Calculations on LiBSe2 (I-42d) with M08-HX yield a theoretical band gap of 4.57 eV.